r²SCAN predicts that Fe2Pd4CuPt in Cmmm has a cell volume per atom of 14.1 Å³ per atom.
SevenNet-0 (machine-learned potential) gives PtRu2W in No. 123 a cell volume per atom of 14.8 Å³ per atom.
r²SCAN gives ZnHgBeS3 in No. 44 a cell volume per atom of 19.6 Å³ per atom.
EAM (force field) predicts that AuPt5 in No. 123 has a cell volume per atom of 16.0 Å³ per atom.
GGA-PBEsol predicts that germanium nitride (Ge3N4) in No. 220 has a cell volume per atom of 11.3 Å³ per atom.
r²SCAN predicts that Nb3TaN4 in No. 35 has a cell volume per atom of 10.8 Å³ per atom.
SevenNet-0 (machine-learned potential) gives Ni2Pt2V in No. 12 (remark: doubtful: it relaxed to a cell whose proportions differ from the given one's by over 8%) a cell volume per atom of 13.0 Å³ per atom.
rSCAN gives Sr3CaO4 in Pm-3m a cell volume per atom of 16.4 Å³ per atom.